crystal; symmetry; method; minimum optical phonon frequency ω_min at the Γ point (imaginary modes negative) [cm⁻¹]
Sr2MgI6; C2/m, monoclinic; PET-MAD-S 1.6+D3(BJ) (machine-learned potential); 23.09
BiTlSeTe; P-6m2, hexagonal; BEEF-vdW; 24.65